Calculated properties

| compound | symmetry | case | functional | remark | result |
|---|---|---|---|---|---|
| Pt2Cu | P63/mmc | (0001) surface, 6.6 Å film | HSE | - | calculated band gap 0.00 eV |
| CaMnF$_6$ (100) surface | C2/m, monoclinic | 7.8 Å film | optPBE-vdW | - | net magnetic moment 0.38 μB per atom |
| HfTiPd | Pnma | - | GGA-PBEsol | - | volume 17.9 Å³ per atom |
| InGaPAs | Pmm2, orthorhombic | S$_{P}$ defect (next to 2 Ga and 2 In), 1 in 8 | MACE-MPA-0 (machine-learned potential) | - | substitution energy -0.33 eV |
| Sc$_3$HfPd$_4$ (11$\bar{2}$0) surface | R$\bar{3}$m, rhombohedral | 11.6 Å film | r²SCAN | - | surface energy 1.35 J/m² |
| ordered CdS$_{0.5}$Se$_{0.5}$ (110) surface | I$\bar{4}$2d, tetragonal | 8.4 Å film | HISS | - | calculated band gap 2.81 eV |
| Ca$_2$Pd$_2$Ag | Immm, orthorhombic | - | OFR2 | doubtful: it includes the strain energy of another functional's geometry | formation energy -0.56 eV per atom |
| LuScS$_2$Br$_2$ | - | Se$_{Br}$ defect (next to 2 Lu) in a sheet, 1 in 12 | r2SCAN+D3(BJ) | - | net spin moment of the cell 1 μB; largest spin moment on one atom 0.683 μB |
| CrI$_3$ | - | Ti$_{Cr}$ defect in a sheet, 1 in 8 | r²SCAN | - | net spin moment of the cell 22 μB; largest spin moment on one atom 3.200 μB |
| Ti$_4$Ta$_2$C$_5$ | C2/m, monoclinic | - | v2-sregTM | - | calculated band gap 0.00 eV |
| MgCdZn$_6$Se$_8$ | P$\bar{4}$m2, tetragonal | V$_{Se}^{0}$ defect (next to 1 Cd and 3 Zn), 32-atom cell | HSE | - | calculated widest gap near the Fermi level 2.404 eV; calculated gap between filled and empty levels 2.404 eV |
| AgCu8 | R-3 | (10-11) surface, 3.8 Å film | HSE | doubtful | work function 4.31 eV |